With r2SCAN meta-GGA, we obtain for TiNbRhAu [P4mm] an electrons per atom (filled shells, Au 5d) of 9.6 and a band centre from the Fermi level (filled shells, Au 5d) of -5.37 eV. With r2SCAN+rVV10, we obtain for AgCuSn2Se4 [Fmm2] an interband ε2 (3 eV) of 6.6 and an interband ε2 (5 eV) of 9.3. With r2SCAN meta-GGA, we obtain for ScRh7 [Fm-3m] a unscreened plasma energy of free electrons of 6.98 eV, a lowest plasmon of 9.65 eV, a plasmonic quality −ε1/ε2 at 633 nm of 1.2, a sunlight absorbed by an opaque piece of 20 %, a daylight through a 10 nm film of 16 % and a mean interband ε2 from 800 to 2500 nm of 84. With r2SCAN+U, we obtain for BaMoO$_{3}$ [No. 20] an electron density of states mass of 14 m_e, an effective density of conduction states at 300 K of 1.3e+21 per cm³, a distance to the next conduction band of its spin of 0.00 eV, a hole mass of 3.1 m_e, a hole density of states mass of 5.5 m_e and an effective density of valence states at 300 K of 3.3e+20 per cm³. With r2SCAN meta-GGA, we obtain for LiHoGe [No. 189] a field gradient Vzz (Li) of 0.05 ×10²¹ V/m², a field gradient's asymmetry (Li) of 0.18, a quadrupole coupling size (Li) of 0.046 MHz and a highest NQR line (Li) of 0.023 MHz. With r2SCAN meta-GGA, we obtain for TiCoRhGe [No. 216] an interband ε2 (3 eV) of 27 and an interband ε2 (5 eV) of 12. With r2SCAN+U, we obtain for VB$_{2}$O$_{4}$ [No. 15] a mean Bader basin volume (V) of 9.6 Å³, a mean Bader basin volume (B) of 1.2 Å³ and a mean Bader basin volume (O) of 11.1 Å³. Calculations on NbPd$_{2}$Pt [No. 139] with r2SCAN meta-GGA yield a mean Bader charge (Nb) of 1.57 e, a mean Bader charge (Pd) of -0.37 e and a mean Bader charge (Pt) of -0.84 e. Calculations on Sb(SO4)F3 [P212121] with r2SCAN+rVV10 yield a nearest neighbours (S–O) of 1.41 Å and a nearest neighbours (Sb–F) of 1.85 Å. With HSE06 hybrid DFT, we obtain for AuVS$_{2}$ [No. 166] a theoretical least direct gap of 0.90 eV. Calculations on YNpBr$_{6}$ [No. 5] with r2SCAN+rVV10 yield a hole mass (at 8° from [101]) of 9.2 m_e and a hole mass (along b) of 32 m_e. With r2SCAN+rVV10, we obtain for Rb$_{2}$MgSnCl$_{6}$ [No. 225] a distance to the next valence band of 1.40 eV.